Simulation summary

GaPb$_7$S$_4$Te$_4$ (No. 8), closely spaced dopants
functional: GAM
remark: doubtful: it includes the strain energy of another functional's geometry
pair interaction energy E$_{int}$ (negative values indicate attraction): -0.159 eV

AuIn8Bi2, (100) film, about 8 Å thick (on the ordered crystal's own axes), with Ga for the outermost In
functional: DFT-LDA
theoretical electronic band gap: 0.00 eV

BaRuO$_4$ (No. 14), N dopant on an O site (site 4 of 4), site fraction 1/16
functional: SevenNet-l3i5+D3(BJ) (machine-learned potential)
substitution energy: 2.55 eV

half-Heusler TiPtGe
functional: hybrid DFT (HSE06)
theoretical largest E$_g$ near the Fermi energy: 1.642 eV
theoretical E$_{gap}$ (HOMO-LUMO): 1.642 eV

MnFe$_2$CoNi$_2$ (No. 123)
functional: MEAM (force field)
volume per atom: 11.5 Å³ per atom

AgZn$_2$AlS$_4$ (No. 121)
functional: DFT (PBEsol)
lattice parameter a: 5.477 angstrom
unit-cell edge length c: 10.64 angstrom
density ρ: 4.098 g/cm³
average nearest-neighbor distance: 2.306 angstrom
average distance from Zn to its 4 nearest neighbors: 2.332 angstrom

RbCaVCl$_6$ (No. 149)
functional: HLE17
largest single-site spin moment (m$_{max}$): 1.987 μ_B

UPd₂Al₃ (P6/mmm), Va_U⁰, 36-atom host supercell, chemical potentials taken from the elemental phases
functional: DFT (r2SCAN)
remark: not the ground state; doubtful: it includes the strain energy of another functional's geometry
ΔE$_f$: 3.61 eV

Ti$_3$Ru (No. 123)
functional: r2SCAN+SOC
heat of formation: -0.39 eV/atom

CoNi$_5$ (No. 65)
functional: DFT (PBEsol)
density of states N(E) averaged over approximately E$_F$ ± 0.2 eV: 1.355 states/eV per atom
electron spin polarization in an energy window around E$_F$: -76.69 %
G$_{VRH}$: 115.0 GPa
VRH Young's modulus: 296.0 GPa
largest single-site spin moment (m$_{max}$): 1.753 μ_B
Poisson's ratio (Voigt–Reuss–Hill average): 0.287

Ca$_2$CuF$_8$ (No. 12), (100) face, 13.3-Å-thick slab
functional: DFT (r2SCAN)
electron work function: 7.37 eV

TiW$_2$NbO$_8$ (No. 44)
functional: DFT (r2SCAN)
density of states N(E) averaged over approximately E$_F$ ± 0.4 eV: 0.420 states/eV per atom

Ga$_3$NP$_2$ (No. 119), (100) face, 7.3-Å-thick slab
functional: DFT (PBEsol)
ionization potential: 4.99 eV

IrAgAuZn6 (Cm)
functional: DFT (PBEsol)
density of states N(E) averaged over approximately E$_F$ ± 0.4 eV: 0.260 states/eV per atom
alloy formation enthalpy from the C2/m parent compounds IrAu$_2$Zn$_6$ and IrAg$_2$Zn$_6$: -5.641 meV per atom

rock salt TiC (No. 225)
functional: LAK
density of states N(E) averaged over approximately E$_F$ ± 0.4 eV: 0.126 states/eV per atom

ZrO2 (Pca21), (110) surface, 3.6 Å film
functional: DFT (PBEsol)
ionization potential: 5.85 eV